Formula & Symmetry & System & Functional & Principal component of A(¹⁴N) with the smallest absolute value [MHz] & ¹⁴N A-tensor eigenvalue of intermediate magnitude [MHz] & A(¹⁴N) principal value (largest in magnitude) [MHz] & Core-polarization correction to the ¹⁴N Fermi-contact hyperfine coupling [MHz] \\
\hline
wurtzite AlN & P63mc & Ca on Al's site next to Li on Al's site, charge 0, spin 1/2, about C1 symmetry, nucleus: N with 1 N at 1.39 Å, 2 Al at 1.95 to 1.96 Å and 1 Li at 1.96 Å, 1.39 Å from the atom with the most spin & HSE06 & -5.62 & -6.28 & 57.7 & -20.7 \\